First-principles data

transition state of the gas-phase oxygen transfer Mo(EtCp)2 + N2O → MoO(EtCp)2 + N2, on the triplet potential energy surface by ωB97X-D3(BJ) -> r(N–O) for the bond being broken 1.48 Å, N–O Mayer BO (bond being broken) 0.81, interatomic distance R(Mo-O) of the incipient bond 2.05 Å, Mayer bond order (MBO) of the Mo–O bond being formed 0.64